| Formula | Symmetry | System | Method | Remark | Result |
|---|---|---|---|---|---|
| Ru(EtCp)2 adsorbed on β-Si3N4(0001) with 6.0 F and 6.0 NH per nm² | - | coverage 0.67 per nm², intact | ωB97M-V//r2SCAN+rVV10 | not checked against measurements | adsorption energy (negative if bound) -0.81 eV |
| monoclinic hafnium oxide | P2₁/c | substitutional Al on the Hf site (AlHf), charge +1, no free-carrier scattering, 1e20 defects/cm³ | HSE06 (partly with r2SCAN force constants) + T-matrix and Boltzmann transport | the same calculation in r2SCAN missed its lab check on dopants that give free carriers; the defect's scattering is probably a little low; the host's anharmonic force constants fit less well than usual; rough, as a distortion around the defect is nearly unstable | mean phonon-defect scattering rate at 1.5 THz (force-constant perturbation only) 150 ns⁻¹; mean phonon-defect scattering rate at 2 THz (force-constant perturbation only) 28 ns⁻¹; mean phonon-defect scattering rate at 3 THz (force-constant perturbation only) 69 ns⁻¹; mean phonon-defect scattering rate at 4 THz (force-constant perturbation only) 82 ns⁻¹; mean phonon-defect scattering rate at 6 THz (force-constant perturbation only) 110 ns⁻¹; mean phonon-defect scattering rate at 8 THz (force-constant perturbation only) 120 ns⁻¹ |
| Ir(MeCp)(cod) adsorbed on Ir(111) precovered with 0.6 (MeCp) per nm² | - | 1.61 nm² cell, cod: 1,5-cyclooctadiene | rev-vdW-DF2 | this method missed its lab check on clean surfaces; it binds differently on the clean surface | ΔΔE_ads vs. clean surface (positive = weaker binding) 0.14 eV |
| dissociation of adsorbed CH₃CNHCH₃ into adsorbed CH₃CNHCH₂ and H on Ru(0001) | - | - | r2SCAN+rVV10//rev-vdW-DF2 | not checked against measurements | reaction energy at infinite separation of the adsorbed species -0.23 eV |
| thermal ALD of Mo on Mo(110) from Mo(CH2CHCH2)Cp(CO)2, then O3 | - | doses: 10 Pa for 2 s then 100 Pa for 10 s, with 5 s purges | a mean-field microkinetic model on optB88-vdW//rev-vdW-DF2 (worse than guessing on published processes) | this model missed its lab check; the precursor already loosens a ligand as it lands; the model has no sink for the precursor's carbon, so any that stays limits growth; saturation is unsure, as dense layers rebuild the surface; self-limited growth | net GPC (Mo, 400 °C) 1.3 atoms/nm² |
| In(OH)F(H₂O)–NHIn(OH)₂(H₂O) + H₃O⁺(aq) (In–N acid hydrolysis, InN cluster model) | - | 3 further explicit waters, etchant at 1 mol/L, hydrolysis | r2SCAN-D4/SMD//B3LYP-D4 | this method missed its lab check; the metal has fewer neighbors than in many solids, so may react far more easily than its film; the metal may hold too few waters; ωB97M-V's barriers on metals are below measured ones; forms with a further bridge, which can be much lower, were left out | overall free-energy barrier ΔG‡ (25 °C, largest climb from the reactants or any earlier minimum) 70.8 kJ/mol; base-10 logarithm of the per-bond Eyring rate in s⁻¹ at 25 °C and an etchant concentration of 1 mol L⁻¹ 0.4 |
| Rh₂CaGe₂ | I4/mmm | - | r2SCAN + Boltzmann transport | this method missed its lab check | a-axis phonon-limited resistivity at 295 K 16.8 μΩ-cm; phonon-limited electrical resistivity along c at 295 K 8.78 μΩ-cm; directionally averaged electron-phonon resistivity at 295 K 12.9 μΩ-cm |
| the gas-phase dissociative electron attachment e⁻ + SiHBr → SiBr⁻ + H | - | - | r2SCAN-D4//ωB97X-D3(BJ) | not checked against measurements | reaction threshold energy from thermochemistry at 0 K 1.46 eV |
| interstitial O in amorphous In-Ga-Zn oxide (In:Ga:Zn = 2:1:1) | - | at a site where it rests at charge 0 as a peroxide ion, with O bonded to In at 2.12 Å, In at 2.22 Å, and O bonded to Zn at 2.01 Å, In at 2.16 Å | r²SCAN | a learned potential made the glass; not checked against measurements, and a related check on crystals missed; a single hole may be bound too weakly; one site in one model | effective U of the defect -0.73 eV |
| amorphous phase of In-Ga-Zn-O with 1:3:2 cation stoichiometry | - | Ga atom (neighbours O at 1.78, 1.84, 1.84 and 1.95 Å; nearest metal Zn at 2.95 Å; 4.88 Å from the defect) at an O vacancy (charge +1; the missing O was bonded to 1 In and 2 Ga; nearest metals Ga at 1.8 Å, Ga at 1.9 Å, In at 2.7 Å, Zn at 3.4 Å and In at 3.5 Å) | LAK on r2SCAN geometries | a learned potential made the glass; this form is never the stable one in HSE06 | s-orbital spin population in the atom's PAW sphere 0.001 electrons; atomic p spin population (PAW sphere) 0.003 electrons; nd↑ − nd↓ in the atom's PAW sphere 0.002 electrons |
| dissociative electron attachment to gas-phase SnCl₄(py) yielding Cl⁻ and SnCl₃(py) | - | py: pyridine | r2SCAN-D4//ωB97X-D3(BJ) | not checked against measurements | reaction threshold energy from thermochemistry at 0 K -0.28 eV |
| formation of Al(CH₃)₂ and HCl from Al(CH₃)₂Cl and a free H atom via gas-phase abstraction | - | - | transition-state theory with Eckart tunneling on ωB97M-V//ωB97X-D3(BJ) | - | log10 of the fraction of collisions leading to reaction at 100 °C (high-pressure limit) -13.9; log10 of the fraction of collisions leading to reaction at 200 °C (high-pressure limit) -11.4; log10 of the fraction of collisions leading to reaction at 300 °C (high-pressure limit) -9.8; log10 of the fraction of collisions leading to reaction at 400 °C (high-pressure limit) -8.7 |
| gas-phase dissociative electron attachment e⁻ + SiCl(OMe)2 → Si(OMe)2 + Cl⁻ | - | - | PBE0-D3(BJ)//ωB97X-D3(BJ) | not checked against measurements | reaction threshold energy from thermochemistry at 0 K -0.63 eV |
| gas-phase dissociative electron attachment e⁻ + Hf(vinyl)Cl3 → HfCl3 + C2H3⁻ | - | - | B2GP-PLYP-D3(BJ)//ωB97X-D3(BJ) | not checked against measurements | reaction threshold energy from thermochemistry at 0 K 3.20 eV |
| As dangling bond (backed by one Al, one Ga and one In) near the interface of Al₂O₃ on As-terminated In₀.₅Ga₀.₅As(001) | - | 1.1 Å into the In0.5Ga0.5As from interface 1, the upper As-terminated (001) face of In0.5Ga0.5As against Al2O3, total charge 0, reaction: As• + H2 → As-H + H | r²SCAN | one path at one site in one model; the released atom ends up bonded, not free; not checked against measurements | Ea (forward) 0.68 eV; reverse activation energy 1.00 eV; energy of reaction (final minus initial state) -0.31 eV |
| substitutional Ni on Al sites at the Σ27 (1 4̄ 1)/(1̄1 4̄ 5) asymmetric grain boundary (35.4°) of CsCl-type NiAl | - | lowest arrangement found, 7.66 antisite atoms per nm² | PBEsol + Landauer transport | the same calculation in r2SCAN missed its lab check on pure metals' clean boundaries; includes any change in the boundary's own structure; may depend on the cell's size | ΔγGB (specific resistance change from the clean GB) 0.239 fΩ m² |
| reaction of aqueous HF₂⁻ with the arsenic-doped oxide model cluster SiF₃-OAs(OH)₂ that breaks the Si–O bond | - | 3 further explicit waters, etchant at 1 mol/L, associative path | r2SCAN-D4/SMD//B3LYP-D4 | this method missed its lab check | free energy of the pre-reaction complex with respect to the isolated reactants at 25 °C 11.2 kJ/mol; ΔG‡(TS1) vs. separated reactants (Si–O formation + H transfer, 25 °C) 12.5 kJ/mol; Gibbs free energy of the first intermediate (adduct) relative to the separated reactants at 25 °C -2.1 kJ/mol; Gibbs free energy of TS2 (Si–F bond formation with H transfer) relative to the separated reactants at 25 °C 17.1 kJ/mol; Gibbs energy ΔG of the 2nd intermediate (addition complex) relative to the infinitely separated reactants at 25 °C -25.6 kJ/mol; ΔG(separated reactants → Si-O cleavage TS3) at 25 °C -6.2 kJ/mol |
| InGaZnO₄ in the R3m structure with 25% Ti occupancy of the Zn positions (dopant density 3.1×10²¹ cm⁻³) | - | crystal with Ga and Zn in separate layers, periodic array of neutral dopants, at the undoped r2SCAN lattice, no spin-orbit coupling | r²SCAN | the same calculation in HSE06 missed its lab check; dopant states pin the Fermi level, so the carrier count is an estimate | Burstein–Moss shift of the undoped host at the same electron concentration in the rigid-band approximation 1.844 eV; m*_opt (undoped host, rigid bands, same electron concentration) 0.632 m_e; unscreened free-carrier plasma energy from rigid filling of the undoped host's conduction bands to the same electron concentration 2.38 eV |
| amorphous In-Ga-Zn oxide (In:Ga:Zn = 4:2:3) | - | Zn atom (bonded to 4 O at 1.87 to 2.03 Å), defect-free, quenched sample 2 | HSE06 on r2SCAN geometries | such values missed their lab check; a learned potential made the glass | ⁶⁷Zn quadrupole coupling C_Q (eQV_zz/h) 21.0 MHz |
| bare TiN(100) | - | reaction NMe3 → C3H8N* + H* (by C-H scission, with the H going to the surface's N; NMe3 = trimethylamine), 1.16 nm² cell | rev-vdW-DF2//r2SCAN+rVV10 | r2SCAN+rVV10 missed its lab check on barriers | activation barrier relative to the adsorbed state 1.48 eV; transition-state energy referenced to the reactants at infinite separation 0.51 eV |
| gallium nitride (GaN) | P6₃mc | wurtzite structure, under a constant hydrostatic pressure of 8 GPa, in shear on (0001) along [1-100], other stresses relaxed, stress and strain counted from the hydrostatic state | r²SCAN | - | ε⊥ (normal to the slip plane) at shear strain γ = 1.4% 0.0 %; ε⊥ (normal to the slip plane) at shear strain γ = 3.5% 0.0 %; ε⊥ (normal to the slip plane) at shear strain γ = 7% 0.1 %; ε⊥ (normal to the slip plane) at shear strain γ = 10.5% 0.2 %; ε⊥ (normal to the slip plane) at shear strain γ = 14% 0.3 %; ε⊥ (normal to the slip plane) at shear strain γ = 17.5% 0.4 % |
| the gas-phase dissociative ionization e⁻ + SeH(OiPr) → SeH⁺ + OiPr + 2 e⁻ | - | - | r2SCAN-D4//ωB97X-D3(BJ) | not checked against measurements | reaction threshold energy from thermochemistry at 0 K 11.87 eV |
| elementary step Si₂H₆(ads) + Cl(ads) → SiH₃SiH₂(ads) + HCl(ads) on tetragonal MoSi₂(112) with Si termination | - | - | harmonic transition-state theory on r2SCAN+rVV10//rev-vdW-DF2 | the same calculation in rev-vdW-DF2 missed its lab check on barriers | log₁₀(k1/s⁻¹), forward step, per site with θ = 1 for each adsorbed reactant, T = 200 °C -3.0; log₁₀(k1/s⁻¹), forward step, per site with θ = 1 for each adsorbed reactant, T = 300 °C -0.4; log₁₀(k1/s⁻¹), forward step, per site with θ = 1 for each adsorbed reactant, T = 400 °C 1.5; log10 of the site-normalized backward rate constant in s⁻¹ at unit coverages, 300 °C 4.5 |
| pair of neutral Na and Sn atoms in vacuum | - | lowest electronic state found, head-on collision, by centre-of-mass energy | scalar-relativistic LDA | not checked against measurements | classical turning point at 1000 eV 0.509 Å; classical turning point at 3000 eV 0.3403 Å |